Calculated properties

According to r²SCAN, the (100) surface of La2RuZn4 [P4/nmm] (10.6 Å film) has a workfunction of 3.8 eV.

At the GGA-PBEsol level, Sc₄CSn₂(001) [I4/mmm] (14.8 Å thick film) shows a workfunction of 3.6 eV.